Simulation summary

CoAl2 (Fm-3m, #225) / DFT-PBEsol / energy of formation -0.3 eV per atom